Computed values

sapphire (Al2O3), Ag_{i} center, charge +1, atom: Ag with 6 O at 2.17 to 2.18 Å and 2 Al at 2.25 to 2.26 Å, part of the defect by r2SCAN ΔSCF (remark: such values missed their lab check, which had only other elements; metastable, as the same atoms form a lower defect) => Ag 3d core-level shift with respect to Ag_Al in the -2 charge state 2.91 eV, Ag 3d BE shift due to initial-state effects, relative to the Ag-on-Al defect at q = -2 2.98 eV, final-state contribution to the Ag 3d core-level shift relative to Ag on the Al site in charge state -2 -0.07 eV